Simulation summary

Cd3Hg2S4Te in Imm2; HISS; computed band gap 1.01 eV